At the r²SCAN level, a defect pair of a sulfur atom occupying an oxygen lattice site and the oxygen vacancy (S(O)–V(O)) in hexagonal lanthanum oxide (in the most stable geometry along its diffusion pathway) (remark: not checked against measurements) shows a lowest diagonal component of the elastic dipole tensor in its principal axes, for charge state +2 and a Fermi level at the valence band edge (positive if it swells the crystal) of 11.7 eV, an elastic dipole tensor, middle principal component, q = +2, E_F at VBM, positive if the defect expands the lattice of 14.0 eV and an elastic dipole tensor, max. principal value (q = +2, E_F at VBM, > 0 for expansion) of 18.3 eV.
At the r²SCAN level, an O atom (bonded to 1 In, 1 Ga and 2 Zn; 3.06 Å from the defect) at an O vacancy (charge 0; the missing O was bonded to 2 In, 1 Ga and 1 Zn; nearest metals Ga at 1.6 Å, In at 1.9 Å, Zn at 2.3 Å, In at 2.7 Å and Ga at 3.0 Å) in amorphous multicomponent oxide with In, Ga and Zn cations in a mole ratio of 1:1:2 (remark: not checked against measurements; a learned potential made the glass; includes a lasting rearrangement of the glass; with the core hole its sign may differ) shows an O 1s binding energy shift without final-state effects, relative to the O average in the defect-free film of 0.13 eV and an initial-state oxygen 1s core-electron binding energy minus that of the same atom without the defect of -0.19 eV.
According to r2SCAN on r2SCAN+rVV10 geometries, a Si atom (bonded to O and 3 C) of intact adsorbed SiMe3(OH) on bare Rh(111) surface (surface coverage 1.01 nm⁻²) has a ground-state QTAIM charge of Si of 2.89 e.
At the HSE06-D3(BJ)//r2SCAN+rVV10 level, the reaction NH3(g) → NH2* + H* (dissociative adsorption) at two neighbouring top atoms (bare C and bare C) on otherwise H-covered diamond(111) (0.88 nm² cell) (remark: r2SCAN+rVV10 missed its lab check on barriers; a spin crossing wasn't calculated; a structure isn't fully relaxed; its electronic state is in doubt) shows a ΔE_TS with reactants at infinite separation as reference of 0.40 eV.
At the PBEsol on HSE06 geometries level, Al on Si's site next to vanadium (V, which isn't a vacancy) on Si's site in 4H-SiC (P63mc) (4H polytype, charge -1, spin 1/2, on the hexagonal site of Si and the quasi-cubic site of Si, about Cs symmetry, nucleus: V with 4 C at 1.92 to 1.98 Å, part of the defect and with the most spin) shows a site spin magnetisation (Voronoi-cell integration) of 0.905 electrons.
At the TASK on r2SCAN+rVV10 geometries level, 2H-MoSe₂ (P63/mmc) substitutionally doped with iron to 6.7×10²⁰ cm⁻³ (4.17% of the molybdenum sites) (bulk van der Waals crystal, ordered neutral dopants, lattice fixed at undoped-host r2SCAN+rVV10 values, mm2 (C2v) site, without spin-orbit coupling) (remark: not checked against measurements; another form is close in energy, and other methods may prefer it) shows a mean energy of the minority-spin Fe d level in the conduction band relative to the VBM of 1.81 eV, an E − E_V at the bottom of the minority-spin Fe d conduction-band level of 1.67 eV, an E_top(Fe d, minority spin, in CB) − E_VBM of 1.92 eV, a filling of the minority-spin CB level with Fe d character of 0.0 % and a minority-spin Fe d conduction-band level weight on Fe of 53 %.
At the r2SCAN-D4/SMD//B3LYP-D4 level, aqueous-phase Sn–O bond breaking by the HF₂⁻ anion in tin silicate modeled by the SnF₃-OSi(OH)₃ cluster (microsolvated by 3 extra waters, 1 mol/L etchant, metal binds the entering ligand first) (remark: this method missed its lab check; includes the metal's uptake of water; the metal may hold too few waters; forms with a further bridge, which can be much lower, were left out) shows a G(INT3) − G(separated reactants) at 25 °C with the bond intact and a new non-water group bound to the metal of -176.1 kJ/mol, a ΔG_TS4 relative to the sum of the isolated reactants (Sn-O scission, T = 25 °C) of -122.0 kJ/mol and a relative Gibbs energy of the post-reaction complex (25 °C, separated reactants as zero) of -182.1 kJ/mol.
At the r2SCAN+rVV10 with HSE06 band edges level, interstitial Cl in MgZnSe2 (P-4m2) (an ordered alloy, in the growth that favours it most, with chemical potentials relative to the elements of -1.9 eV for Cl) (remark: a lower state may be missing; the guest may have taken a host atom's site; not checked against measurements) shows a formation energy at the VBM for charge state +1 of 1.01 eV.
At the HSE06 (partly with r2SCAN force constants) + T-matrix level, a germanium atom occupying a zirconium lattice site (Ge(Zr)) in monoclinic zirconia (charge state q = 0) (remark: not checked against measurements; the host's anharmonic force constants fit less well than usual) shows a lowest phonon resonance frequency (sharp or broad resonance) in the scattering phase shifts of 8.3 THz.
At the r²SCAN level, a Ga atom (bonded to 4 O; to 5 O without the defect; 2.14 Å from the defect) at an O vacancy (charge 0; the missing O was bonded to 2 In and 1 Ga; nearest metals In at 1.5 Å, In at 2.0 Å, Ga at 2.1 Å, Ga at 3.2 Å and Zn at 3.4 Å) in amorphous multicomponent oxide with In, Ga and Zn cations in a mole ratio of 2:1:2 (remark: such values missed their lab check; a learned potential made the glass) shows a ⁷¹Ga quadrupolar coupling constant C_Q of 19.0 MHz and an EFG asymmetry parameter η of 0.55.
At the ωB97M-V/SMD//B3LYP-D4 level, the fourth transition state in the aqueous cleavage of the Si-Si bond of SiF3-SiH(SiH3)2 (a cluster model of silicon) by water (3 further explicit waters, in pure water, associative path; at this point: Si-Si breaks and 2 H transfers) shows a Wiberg bond order between the central Si and the leaving Si of 0.17, an IAO-derived charge of the silicon center of 2.06 e and a partial charge on the leaving silicon from intrinsic atomic orbital analysis of -0.42 e.
At the PBEsol on HSE06 geometries level, an O vacancy (charge 0; 3.1 Å into the amorphous Al2O3 from the interface; nearest its centre are Al at 1.6 Å, Al at 1.6 Å and Al at 1.8 Å) in a stack of amorphous HfO₂ film on amorphous Al₂O₃ (remark: atoms' shifts narrowly missed their lab check; one small model of the interface) shows an initial-state O 1s binding energy shift due to the defect, for a single atom 2.6 Å from the defect centre of 0.15 eV, an initial-state O 1s binding energy shift due to the defect, for a single atom 2.7 Å from the defect centre of 0.02 eV, an initial-state O 1s BE shift due to the defect for the atom with the lower of 2 distinct values 2.8 Å from its center of -0.20 eV, a change in O 1s binding energy on introducing the defect (initial-state model, single atom, higher in value of 2 kinds of site 2.8 Å from the defect centre) of 0.05 eV, an initial-state Al 2p binding energy shift due to the defect, for a single atom 2.9 Å from the defect centre of -0.02 eV and an initial-state O 1s binding energy shift due to the defect, for a single atom 3.1 Å from the defect centre of 0.01 eV.
At the HSE06 on HSE06+D3(BJ) geometries level, an added Cl atom (bonded to 3 Mo at 2.50 to 2.81 Å; 1.2 Å into the monolayer MoS2 from the interface) at Cl on S's site with added H (charge 0; spin moment 2 μB; 0.5 Å into the monolayer MoS2 from the interface) in a stack of single-layer MoS₂ with an amorphous HfO₂ overlayer (remark: one small model of the interface) shows an IAO partial charge on Cl in the ground state of -0.33 e.
At the rev-vdW-DF2//r2SCAN+rVV10 level, the removal of one surface atom as ZrF4(g) on formerly bare ZrN(100) after exchanging 9.5 N per nm² for F at 3 F per N (0.84 nm² surface cell) (remark: not checked against measurements; a rebuilt layer, which a real surface needn't reach; an upper bound; its electronic state is in doubt) shows a ΔE_removal at the most favorable site found, with any ligands drawn from the surface of 2.13 eV.
At the GGA-PBEsol level, Sb_3 cluster on the clean TiC(100) surface (before reaction with the surface) (remark: the same calculation in r2SCAN+rVV10 missed its lab check) shows an energy of the heaped or upright form relative to the flat-lying form of 1.49 eV.
According to transition-state theory on RPBE//r2SCAN+rVV10, the reaction Si-H* + SiH3(NSi2H6) → Si-NSi2H6* + SiH4 (ligand's swap with surface hydrogen) on Si(100)-(2×1), with one H on each dimer atom (1.18 nm² cell) (remark: not checked against measurements) has a log10 of the gas-surface reaction rate per available site (s⁻¹) at a reactant partial pressure of 1 Torr and 100 °C of -35.7, a log10 of the gas-surface reaction rate per available site (s⁻¹) at a reactant partial pressure of 1 Torr and 200 °C of -28.3, a log10 of the gas-surface reaction rate per available site (s⁻¹) at a reactant partial pressure of 1 Torr and 300 °C of -23.6 and a log10 of the gas-surface reaction rate per available site (s⁻¹) at a reactant partial pressure of 1 Torr and 400 °C of -20.2.
According to LAK on r2SCAN geometries, an O atom (bonded to 2 In, 1 Ga and 1 Zn at 1.88 to 2.65 Å) in amorphous In-Ga-Zn oxide (In:Ga:Zn = 3:2:1) (defect-free, quenched sample 6) (remark: such values missed their lab check; a learned potential made the glass) has an oxygen-17 quadrupolar coupling C_Q of 4.36 MHz.
At the binary-encounter-Bethe (BEB) theory on G0W0 levels//ωB97X-D3(BJ) level, gaseous SnMe2Et (name: ethyldimethyltin) (remark: not checked against measurements) shows a total EI cross section (50 eV) of 17.2 Å², a total EI cross section (70 eV) of 17.6 Å², a total EI cross section (100 eV) of 16.6 Å², a total EI cross section (200 eV) of 12.6 Å², a total EI cross section (500 eV) of 7.15 Å² and a total EI cross section (1000 eV) of 4.27 Å².
At the r2SCAN-D4//ωB97X-D3(BJ) level, the product complex of the gas-phase protolysis MnCp2 + HCl → MnCpCl + CpH (sextet) (remark: not checked against measurements; a ground state's spin is unsure) shows an enthalpy relative to the separated reactants at 298 K of -90.4 kJ/mol.
At the r2SCAN (VASP) level, Bi solute atom at an Ag lattice site, coherent TB on (111), in silver (Ag) (Fm-3m, No. 225) shows a net atomic charge of Bi from Bader analysis, site nearest the fault plane of 0.2 e, a distance from Bi on the site closest to the fault plane to its nearest Ag neighbor of 2.981 Å, an off-center displacement of Bi at the site closest to the fault plane of 0.00 Å, a bismuth Bader net charge away from the fault (bulk-like site) of 0.2 e, a shortest nearest-neighbour distance d(Bi–Ag) at a site remote from the fault of 2.981 Å and an off-center displacement of Bi far from the fault of 0.00 Å.
At the r²SCAN level, a (11-20)-oriented surface of tantalum nitride (TaN) (P-62m, No. 189) (ε-phase structure, 15.6 Å slab, relaxed in the 1×1 cell, cut between atomic planes 1.58 Å apart, with N outermost on one side and Ta on the other, on the side cut with N outermost, for the outermost N atom) (remark: may depend on the slab's thickness; r2SCAN probably overstates the clean faces' magnetism; the clean faces are a reconstruction, which may need heat to form) shows a vertical shift from the bulk lattice site (positive towards the vacuum) of -0.39 Å, an in-plane displacement from the bulk position of 0.28 Å, a Bader charge of -1.56 e and a shortest N-Ta interatomic distance of 2.171 Å.
According to r2SCAN + harmonic transition-state theory, migration of the bromine interstitial in ruthenium aluminide (RuAl) (Pm-3m, No. 221) (remark: not checked against measurements; the small cell strains the interstitial, raising its energy; the small cell strains the saddle, raising its energy; most of the impurity would be trapped at vacancies, so a measured diffusivity would be lower) has a common logarithm of the diffusion constant in m² s⁻¹ at 100 °C of -17.2, a common logarithm of the diffusion constant in m² s⁻¹ at 400 °C of -12.3, a common logarithm of the diffusion constant in m² s⁻¹ at 800 °C of -10.1, an apparent activation energy of the diffusion coefficient at 400 °C of 0.80 eV and a base-10 logarithm of the Arrhenius prefactor for diffusion in m²/s at 400 °C of -6.3.
According to HSE, Al on Ga's site next to Ca on Ga's site in β-Ga2O3 (C2/m) (charge +1, spin 1, on the Ga site with 6 O at a mean 2.00 Å and the Ga site with 6 O at a mean 2.00 Å, about C1 symmetry, nucleus: Ga with 4 O at 1.80 to 1.92 Å, 3.86 Å from the atom with the most spin) has a ⁶⁹Ga quadrupole coupling constant of 37.8 MHz, an EFG asymmetry parameter η of 0.36, a site spin magnetisation (Voronoi-cell integration) of -0.005 electrons, a l = 0 projected spin population in the atom's PAW sphere of -0.004 electrons, a p-projected spin magnetization within the atom's PAW sphere of -0.009 electrons and a d-projected spin magnetization within the atom's PAW sphere of 0.005 electrons.
According to transition-state theory with Eckart tunneling on PW6B95-D3(BJ)//ωB97X-D3(BJ), the gas-phase protolysis Ti(N(CH3)2)3Cp + HI → Ti(N(CH3)2)2CpI + HN(CH3)2 (remark: the same calculation in ωB97M-V missed its lab check on rates; in ωB97M-V at 300 °C it's limited by collisions, so only an upper bound; overstated, as the saddle lies below the reactants) has a log10 of the high-pressure-limit rate constant (cm³ molecule⁻¹ s⁻¹) at 100 °C of -9.6, a log10 of the high-pressure-limit rate constant (cm³ molecule⁻¹ s⁻¹) at 200 °C of -9.6, a log10 of the high-pressure-limit rate constant (cm³ molecule⁻¹ s⁻¹) at 300 °C of -9.5 and a log10 of the high-pressure-limit rate constant (cm³ molecule⁻¹ s⁻¹) at 400 °C of -9.5.
According to r2SCAN with half a core hole, an O atom (neighbours Zn at 2.03 Å (which has 5 O), In at 2.11 Å (6 O), In at 2.12 Å (5 O), In at 2.34 Å (6 O)) in amorphous multicomponent oxide with In, Ga and Zn cations in a mole ratio of 2:3:1 (no defects, quench #7, broadening = 1 eV, energy calibrated to expt. ZnO peak) (remark: such values missed their lab check; a learned potential made the glass) has an E_onset (O K-edge, σ = 0.25 Mb) of 531.50 eV, an O K-edge XAS centroid (528–548 eV) of 538.45 eV, an O K-edge XAS peak position (1st of 4 peaks) of 533.2 eV, an energy position of oxygen K-edge XANES peak 2 of 4 of 538.2 eV, a position of the 3rd of 4 oxygen K-edge X-ray absorption peaks of 540.1 eV and an E_peak (O K-edge XAS, peak 4 of 4) of 544.6 eV.
At the harmonic transition-state theory on RPBE//rev-vdW-DF2 level, the reaction Ir(C2H4)2(Cp)* → Ir(cyclo[CCHCHCHCH])(C2H4)2* + H* on Ir(211) (remark: an adsorbate's ring lies on the surface, and has nearly left its metal; the barrier may be far too high, as the path may not begin at the reactant's lowest pose; it probably has a faster way to split) shows a log10 of the rate constant of the forward reaction in s⁻¹ at 200 °C of -2.7, a log10 of the rate constant of the forward reaction in s⁻¹ at 300 °C of -0.2, a log10 of the rate constant of the forward reaction in s⁻¹ at 400 °C of 1.6 and a log10 of the site-normalized backward rate constant in s⁻¹ at unit coverages, 300 °C of -7.1.
According to RPBE on r2SCAN+rVV10 geometries, a shorted capacitor of wurtzite Al0.67Sc0.33N (0001) between Ru(0001) electrodes (8 cation planes thick, ordered alloy with zigzag chains of the rarer cation, hcp Ru strained to fit the film, abrupt single-domain model, with 2/3 N added for each outermost cation at its top interface, polarized toward the top interface) (remark: not checked against measurements; includes any change in the interface's reconstruction) has a ΔE(stoichiometric → N-rich interface), with N taken from N₂ at 0 K, uncorrected of -0.54 eV per N added.
At the ωB97M-V//r2SCAN+rVV10 level, the reaction ZrI3* + F* + HI(g) → ZrI4* + HF(g) at the added Zr atom (originally bonded to 6 F) on β-ZrF4(100) with one added ZrF4 unit (1.54 nm² cell) (remark: not checked against measurements) shows a reaction energy of ligand uptake of 0.90 eV.
At the GGA-PBEsol level, Gd-substituted SrZrO₃ perovskite (2 Gd replacing Sr, 1 Sr vacancy, 8-f.u. cell) (unstressed, most stable arrangement identified, Pm space group) (remark: not checked against measurements) shows a lowest optical phonon frequency at q = 0 (39-atom cell, no non-analytic correction) of 61 cm^-1 and a highest zone-centre optical phonon frequency in the 39-atom cell without LO-TO splitting of 777 cm^-1.
According to r²SCAN, an O atom (bonded to 3 In and 1 Zn; to 4 In and 1 Zn without the defect; 3.30 Å from the defect) at an O vacancy (charge 0; the missing O was bonded to 3 In; nearest metals In at 2.0 Å, In at 2.3 Å, In at 2.6 Å, Zn at 3.2 Å and Zn at 3.3 Å) in amorphous In-Zn oxide (In:Zn = 1:1) (remark: such values missed their lab check; a learned potential made the glass; it may ionize in a larger cell) has an oxygen-17 quadrupolar coupling C_Q of -2.30 MHz and an EFG asymmetry parameter η of 0.29.
According to ωB97X-D3(BJ), gaseous PtH(CH2CHCH2)2(CH3) (remark: a species has a lower, rearranged form) has a dipole moment of 2.13 D.
At the RPBE level, a single Ge adatom on the Ni(100) surface (remark: the same calculation in r2SCAN+rVV10 missed its lab check on barriers) shows a lowest hopping diffusion barrier of 0.665 eV and an activation energy for adatom exchange with a surface atom of 0.929 eV.